DFT results

compound	system	method	remark	adsorption-induced vacuum level shift ΔE_vac (relative to the surface without adsorbate) [eV]
dried amorphous SiO2, with strained, exposed Si and 1.4 free OH per nm²	intact adsorbed HfF4, coverage 0.69 per nm²	r2SCAN on r2SCAN+rVV10 geometries	one small patch, and a learned potential made the glass; the surface is metastable, as it has a lower form; partly dissociated, with a bond stretched by over 18%; at best metastable, as a reacted form is lower	-0.03